Calculations on gaseous Fe(CO)3(py) (name: tricarbonyl(pyridine)iron) with G0W0@ωB97X-D3(BJ)//ωB97X-D3(BJ) (remark: not checked against measurements) yield a binding energy of occupied level 1, counted from the highest, with levels of like energy grouped of 6.5 eV, a binding energy of occupied level 2, counted from the highest, with levels of like energy grouped of 6.8 eV, a binding energy of occupied level 3, counted from the highest, with levels of like energy grouped of 7.2 eV, a binding energy of occupied level 4, counted from the highest, with levels of like energy grouped of 7.7 eV, a binding energy of occupied level 5, counted from the highest, with levels of like energy grouped of 8.2 eV and a binding energy of occupied level 6, counted from the highest, with levels of like energy grouped of 10.6 eV.
Calculations on gaseous Ca(OH) (name: hydroxocalcium) with G0W0@ωB97X-D3(BJ)//ωB97X-D3(BJ) (remark: not checked against measurements) yield a binding energy of occupied level 1, counted from the highest, with levels of like energy grouped of 5.8 eV, a binding energy of occupied level 2, counted from the highest, with levels of like energy grouped of 10.3 eV, a binding energy of occupied level 3, counted from the highest, with levels of like energy grouped of 15.0 eV and a binding energy of occupied level 4, counted from the highest, with levels of like energy grouped of 28.4 eV.
Calculations on gaseous SiBr3I (name: tribromoiodosilane) with G0W0@ωB97X-D3(BJ)//ωB97X-D3(BJ) yield a binding energy of occupied level 1, counted from the highest, with levels of like energy grouped of 10.2 eV, a binding energy of occupied level 2, counted from the highest, with levels of like energy grouped of 10.8 eV, a binding energy of occupied level 3, counted from the highest, with levels of like energy grouped of 11.3 eV, a binding energy of occupied level 4, counted from the highest, with levels of like energy grouped of 11.9 eV, a binding energy of occupied level 5, counted from the highest, with levels of like energy grouped of 13.5 eV and a binding energy of occupied level 6, counted from the highest, with levels of like energy grouped of 13.9 eV.
With G0W0@ωB97X-D3(BJ)//ωB97X-D3(BJ), we obtain for gaseous P(SH) (name: (sulfanyl)phosphorus) (remark: not checked against measurements; a ground state's spin is unsure) a binding energy of occupied level 1, counted from the highest, with levels of like energy grouped of 8.5 eV, a binding energy of occupied level 2, counted from the highest, with levels of like energy grouped of 9.6 eV, a binding energy of occupied level 3, counted from the highest, with levels of like energy grouped of 10.7 eV, a binding energy of occupied level 4, counted from the highest, with levels of like energy grouped of 11.4 eV, a binding energy of occupied level 5, counted from the highest, with levels of like energy grouped of 11.8 eV and a binding energy of occupied level 6, counted from the highest, with levels of like energy grouped of 12.2 eV.
Calculations on gaseous InH2 (name: indium dihydride) with G0W0@ωB97X-D3(BJ)//ωB97X-D3(BJ) (remark: not checked against measurements) yield a binding energy of occupied level 1, counted from the highest, with levels of like energy grouped of 7.7 eV, a binding energy of occupied level 2, counted from the highest, with levels of like energy grouped of 10.3 eV, a binding energy of occupied level 3, counted from the highest, with levels of like energy grouped of 11.0 eV, a binding energy of occupied level 4, counted from the highest, with levels of like energy grouped of 13.5 eV, a binding energy of occupied level 5, counted from the highest, with levels of like energy grouped of 14.2 eV and a binding energy of occupied level 6, counted from the highest, with levels of like energy grouped of 24.7 eV.
Calculations on gaseous dmap (name: 1-dimethylamino-2-propoxyl radical) with G0W0@ωB97X-D3(BJ)//ωB97X-D3(BJ) (remark: not checked against measurements) yield a binding energy of occupied level 1, counted from the highest, with levels of like energy grouped of 8.5 eV, a binding energy of occupied level 2, counted from the highest, with levels of like energy grouped of 8.6 eV, a binding energy of occupied level 3, counted from the highest, with levels of like energy grouped of 9.6 eV, a binding energy of occupied level 4, counted from the highest, with levels of like energy grouped of 10.1 eV, a binding energy of occupied level 5, counted from the highest, with levels of like energy grouped of 11.3 eV and a binding energy of occupied level 6, counted from the highest, with levels of like energy grouped of 12.8 eV.
Calculations on gaseous SiMe(SiH3) (name: methyl(silyl)silicon) with G0W0@ωB97X-D3(BJ)//ωB97X-D3(BJ) yield a binding energy of occupied level 1, counted from the highest, with levels of like energy grouped of 8.4 eV, a binding energy of occupied level 2, counted from the highest, with levels of like energy grouped of 10.5 eV, a binding energy of occupied level 3, counted from the highest, with levels of like energy grouped of 12.4 eV, a binding energy of occupied level 4, counted from the highest, with levels of like energy grouped of 14.5 eV, a binding energy of occupied level 5, counted from the highest, with levels of like energy grouped of 15.2 eV and a binding energy of occupied level 6, counted from the highest, with levels of like energy grouped of 17.9 eV.
Calculations on gaseous Cu(hfac)(vtms) (name: (hexafluoroacetylacetonato)(vinyltrimethylsilane)copper) with G0W0@ωB97X-D3(BJ)//ωB97X-D3(BJ) (remark: not checked against measurements) yield a binding energy of occupied level 1, counted from the highest, with levels of like energy grouped of 9.1 eV, a binding energy of occupied level 2, counted from the highest, with levels of like energy grouped of 9.3 eV, a binding energy of occupied level 3, counted from the highest, with levels of like energy grouped of 9.7 eV, a binding energy of occupied level 4, counted from the highest, with levels of like energy grouped of 10.3 eV, a binding energy of occupied level 5, counted from the highest, with levels of like energy grouped of 10.4 eV and a binding energy of occupied level 6, counted from the highest, with levels of like energy grouped of 10.8 eV.
Calculations on gaseous La(NH2) (name: amidolanthanum) with G0W0@ωB97X-D3(BJ)//ωB97X-D3(BJ) (remark: not checked against measurements) yield a binding energy of occupied level 1, counted from the highest, with levels of like energy grouped of 5.4 eV, a binding energy of occupied level 2, counted from the highest, with levels of like energy grouped of 9.5 eV, a binding energy of occupied level 3, counted from the highest, with levels of like energy grouped of 12.0 eV, a binding energy of occupied level 4, counted from the highest, with levels of like energy grouped of 15.8 eV, a binding energy of occupied level 5, counted from the highest, with levels of like energy grouped of 24.4 eV and a binding energy of occupied level 6, counted from the highest, with levels of like energy grouped of 26.4 eV.